Computed values

With HSE06 on r2SCAN+rVV10 geometries, we obtain for polar orthorhombic (Pca21) HfO2 with Sn on 6.25% of the cation sites ((001) layer under equibiaxial strain of -2%, one Hf30Sn2O64 special quasi-random cell, domain-wall-free polarization reversal through the tetragonal phase) a calculated band gap (at the transition state) of 5.91 eV.
Calculations on (Sr, Nb)-codoped t-HfO2 (P42/nmc) with dopants on 6.25% and 12.5% of cation sites, respectively (unstressed, disorder represented by a single Hf26Nb4Sr2O64 quasirandom cell) with r2SCAN+rVV10 (remark: not checked against measurements; the tetragonal cell is distorted, and is tetragonal only on average) yield a calculated band gap (counting any defect levels) of 3.65 eV.
Calculations on monoclinic ZrO2 of space group P21/c doped with La (3.12% of cation sites) and Sc (3.12% of cation sites), compensated by vacancies on 1.56% of O sites (unstressed, disorder represented by a single Zr30LaScO63 quasirandom cell) with HSE06 (remark: not checked against measurements) yield a calculated band gap (counting any defect levels) of 5.04 eV.
Calculations on the non-polar Pbcn phase of HfO2 with 12.5% of the cations replaced by Y and 6.25% by W (unstressed, disorder represented by a single Hf26Y4W2O64 quasirandom cell) with r2SCAN+rVV10 (remark: not checked against measurements) yield a calculated band gap (counting any defect levels) of 3.22 eV.